isolated slab with 6 metal-atom layers built from bulk ferroelectric Pca21 ZrO₂ in the (100) orientation, polar axis c, 1×2 cell, bare, doped with 1 La for Zr and 1 interstitial H per 51 Å² cell, dopants in the middle layers by LDA on r2SCAN+rVV10 geometries (remark: not checked against measurements) => E_sol vs. La₂O₃ (hexagonal, consumed), H₂O (consumed) and ZrO₂ (monoclinic, released) 0.215 eV per La, absolute value of the change in the vacuum potential jump on dopant incorporation 0.14 eV
m-HfO₂ (1̄11) slab in vacuum (P21/c, 6 cation layers), adsorbate-free, 2 La substituted for Hf and 1 O removed per 44 Å² cell, La at surface cation sites by LDA on r2SCAN+rVV10 geometries (remark: not checked against measurements) => La solution energy with hexagonal La₂O₃ as reactant and monoclinic HfO₂ as product -0.638 eV per La, doping-induced change in the vacuum level difference (dopant-side surface minus opposite surface) -1.63 eV
m-Hf₀.₅Zr₀.₅O₂ (1̄11) slab in vacuum (P21/c, 6 cation layers), Hf and Zr in alternate planes, bare, doped with 2 La for Hf and 1 O vacancy per 44 Å² cell, dopants in the outermost cation layer by one-shot HSE06 on r2SCAN+rVV10 orbitals and geometries (remark: not checked against measurements) => La solution energy with hexagonal La₂O₃ as reactant and monoclinic HfO₂ as product -0.550 eV per La